DFT results

[DFT (r2SCAN)] low-density a-InGaZnO4 (ρ = 4.75 g/cm³), In atom (bonded to 5 O; 3.83 Å from the defect) at an O vacancy holding two H (charge +2; as one H on metal and a hydroxyl; the missing O was bonded to 1 In and 3 Zn; nearest metals Zn at 1.9 Å, In at 1.9 Å, Zn at 2.0 Å, Zn at 3.1 Å and Zn at 3.2 Å) (remark: such values missed their lab check, which had only other elements; a learned potential made the glass): indium-115 quadrupolar coupling C_Q = -97 MHz, electric field gradient asymmetry parameter = 0.65